ScMoC<sub>2</sub> (P6<sub>3</sub>/mmc) was studied in anisotropic Eliashberg theory in PBEsol, where its superconducting critical temperature T<sub>c</sub> (anisotropic Migdal–Eliashberg) equals 39.3 K.
Within r2SCAN+rVV10, K2PtTe2 (Immm) is found to have a mass per unit volume of 5.52 g/cm³, an energy above the convex hull of competing phases of -48 meV atom⁻¹ and a cohesive energy per atom of 3.53 eV/atom.
Within r²SCAN, CaAu (Pnma) is found to have a width of the photon-energy range with indefinite permittivity of 0.00 eV, a C*<sub>ab</sub> of 17, a L* of 77, a CIELAB a* of 8, a colour coordinate b* of 15 and a lowest principal plasma energy of 3.47 eV.
Within GGA-PBEsol, ScCoNiSi<sub>2</sub> (I-4m2) is found to have a mass per unit volume of 5.44 g/cm³ and a DOS(E<sub>F</sub>) of 0.74 per eV per atom.
Within the Wannier-Mott model (on r2SCAN's masses and permittivity), Sn<sub>2</sub>SiO<sub>4</sub> (Cmcm) is found to have an excitonic binding energy E<sub>B</sub> from the Mott–Wannier model of 0.296 eV and a Wannier-Mott exciton radius of 5.5 angstrom.
Within r²SCAN, CaZn (Cmcm) (species: O2) is found to have an energy released on O<sub>2</sub> uptake of 12.78 eV per molecule and a first-step O<sub>2</sub> uptake by mass of 7.6 %.
ScOCl (Cmcm) was studied in r²SCAN, where its mass per unit volume equals 2.62 g/cm³, its energy above the convex hull of competing phases equals 6 meV atom⁻¹ and its cohesive energy per atom equals 5.99 eV/atom.
Within r2SCAN+rVV10, La<sub>2</sub>H<sub>5</sub> (R-3m) is found to have a signed spin polarisation of the current (majority +, minority −) of 0.0 %, a root mean square Fermi velocity of 3.74 10⁵ m/s, a minimum plasma frequency over all directions of 0.74 eV, a ρ<sub>0λ</sub> of 41.2 10⁻¹⁶ Ω m², a best-axis resistivity scaling figure of merit ρ<sub>0</sub> × λ of 28.8 10⁻¹⁶ Ω m² and a resistivity–mean free path product along the least favorable axis of 292.5 10⁻¹⁶ Ω m².